Task: estimate the HISS result for Zn3CdIn2P2N8 (P1).
Answer: computed electronic band gap 3.32 eV

Task: estimate the DFT-LDA result for Ca3YLu2Ni6 (Cmmm) (at the lattice parameters of Ca3YLu2Rh6).
Answer: computed electronic band gap 0.00 eV

Q: What does HSE06 hybrid DFT give for HfZr2SiC4 (P3m1) (-1.5% isotropic strain within the (11-20) plane)?
A: The computed electronic band gap is 1.35 eV.

Task: estimate the r2SCAN meta-GGA result for PbCdSSe (R3m).
Answer: computed electronic band gap 0.95 eV

Task: estimate the HSE06 hybrid DFT result for Mg4In3Ga (P4/mmm).
Answer: computed electronic band gap 0.00 eV

Experiment gives SiC (R3m) a band gap of 3.0 eV (33R, 4.2 K).
Task: estimate the DD-RSH-CAM result for 33R-SiC (remark: doubtful: the result may have an error that comes from the set-up or the analysis).
Answer: computed electronic band gap 4.16 eV

Task: estimate the HISS result for Zr3Ti3Ge2As (P-62m) (-1% biaxial strain in the (0001) plane).
Answer: computed electronic band gap 0.00 eV

Q: What does B1WC give for Ba2ZnSeO6 (Fm-3m) (+2.4% isotropic strain within the (001) plane)?
A: The computed electronic band gap is 1.27 eV.

Q: What does evGW0@r²SCAN give for CaInSCl (R3m)?
A: The computed electronic band gap is 3.59 eV.

Q: What does r2SCAN meta-GGA give for NaPbIrH6 (P3m1)?
A: The computed electronic band gap is 2.42 eV.

Task: estimate the DFT (PBEsol) result for YBS3 (C2/m) (+1.5% isotropic strain within the (001) plane).
Answer: computed electronic band gap 1.13 eV

Q: What does HSEsol+SOC give for Sr3GeO (Imma) (at the lattice parameters of Ba3GeO)?
A: The computed electronic band gap is 0.50 eV.